Simulation summary

At the scalar-relativistic Hartree-Fock level, the S + Pb system (two neutral atoms in free space) (lowest-lying state found, central collision (b = 0), energy in the centre-of-mass frame) (remark: not checked against measurements; lacks spin-orbit coupling, which matters here) shows a closest-approach distance at 1 eV of 1.870 Å, a closest-approach distance at 3 eV of 1.791 Å, a closest-approach distance at 10 eV of 1.626 Å, a closest-approach distance at 30 eV of 1.403 Å and a closest-approach distance at 100 eV of 1.110 Å.